Simulation summary

Calculations on thermal ALD of Rh on Rh(111) from Rh(EtCp)(cod), then CH3CH2I, then H2 (doses: 10 Pa for 2 s then 100 Pa for 10 s then 100 Pa for 10 s, with 5 s purges, cod: 1,5-cyclooctadiene) with a mean-field microkinetic model on rev-vdW-DF2 (worse than guessing on published processes) (remark: this model missed its lab check; the model has no sink for the precursor's carbon, so any that stays limits growth; the precursor may go on decomposing, so the real window may end far lower; the film may be impure; by-products leave only because the model's crowding weakens their binding; the window has gaps) yield a lowest temperature of the ALD window (scanned from 50 to 400 °C) of 275 °C.